Calculated properties

Within HSE06, ZrNaCs2Cl6 (Fm-3m) is found to have a theoretical bandgap energy of 1.46 eV.
Ti2NiS4 (C2/m) was studied in HSE06, where its theoretical bandgap energy equals 0.38 eV.
Within HSE06, CsSnIF2 (Pm) is found to have a theoretical bandgap energy of 3.61 eV.
ScCl5 (P2/m) was studied in HSE06, where its theoretical bandgap energy equals 3.77 eV.
BiAlNi2Zr2 (I-42d) was studied in r²SCAN, where its theoretical bandgap energy equals 0.69 eV.
CoTi2Si2 (P4/mbm) was studied in r²SCAN, where its theoretical bandgap energy equals 0.00 eV.
Experimentally, ZnMg (phase not stated) has a band gap of 0 eV (metallic, no gap). Within r²SCAN, ZnMg (Cmmm) is found to have a theoretical bandgap energy of 0.00 eV.
BaPtAs2O8 (P-3) was studied in HSE06, where its theoretical bandgap energy equals 4.27 eV.
NiCoV2 (P4/mmm) was studied in r²SCAN, where its theoretical bandgap energy equals 0.00 eV.
Within HSE06, CsTlZnCl4 (P21/m) is found to have a theoretical bandgap energy of 4.79 eV.
Within HSE06, SnInSb (R3m) is found to have a theoretical bandgap energy of 0.00 eV.
VHfB4 (Immm) was studied in r²SCAN, where its theoretical bandgap energy equals 0.00 eV.
Sr6Mg2N (Fm-3m) was studied in r²SCAN, where its theoretical bandgap energy equals 0.00 eV.
Within HSE06, SnMnRb2Cl6 (Fm-3m) is found to have a theoretical bandgap energy of 3.33 eV.
InLi2SbS4 (P2/m) was studied in r²SCAN, where its theoretical bandgap energy equals 0.88 eV.
Within r²SCAN, Sn2Cu2Mg2La (R-3m) is found to have a theoretical bandgap energy of 0.00 eV.